First-principles data

bixbyite In2O3 (Ia-3), Mg on In's site, on the In site with 6 O neighbours at a mean 2.19 Å, net spin 1 μB at charge 0 and 0 μB at charge -1, in a metastable form at charge -1 by HISS (remark: the same atoms are lower as another defect; the carrier changes its orbital on the way; the host also self-traps holes; such barriers missed their lab check, and real ones can be far lower) -> Marcus barrier for hole capture in charge state -1 0.00 eV